First-principles data

According to DFT-r2SCAN, alpha-Hg₂Te₂O₇ has a minimum tellurium–oxygen bond distance d_min of 1.90 Å and a minimum mercury–oxygen bond distance d_min of 2.04 Å.

At the DFT-r2SCAN level, cubic ZrCoIrZn (F4̄3m, #216) shows a minimum cobalt–zinc bond distance d_min of 2.69 Å, a minimum zirconium–cobalt bond distance d_min of 2.69 Å and a minimum zirconium–iridium bond distance d_min of 2.69 Å.

According to DFT-r2SCAN, hexagonal MnV₃Se₈ (P6₃mc, #186) has a minimum vanadium–selenium bond distance d_min of 2.44 Å and a minimum manganese–selenium bond distance d_min of 2.50 Å.

According to DFT-r2SCAN, La2Fe14C (P42/mnm) has a minimum iron–carbon bond distance d_min of 2.03 Å, a distance between nearest iron atoms of 2.42 Å, a minimum lanthanum–carbon bond distance d_min of 2.94 Å and a minimum lanthanum–iron bond distance d_min of 3.07 Å.